DFT results

Calculations on a (111) superlattice of perovskite SrTiO3 and SrSnO3 (1 and 1 cation planes in turn, stress-free) with LDA (remark: not checked against measurements) yield an E_form from 0.5 perovskite-type SrTiO3 and 0.5 perovskite-type SrSnO3 of 42.3 meV per formula unit.